{"compound": "Pt₃Se₂S₄", "system": "2D sheet", "method": "PBE", "remark": "doubtful: the cell and its end members may not have kept one structure", "energy of mixing from PtSe2 and PtS2 as such sheets [meV/atom]": 4.183}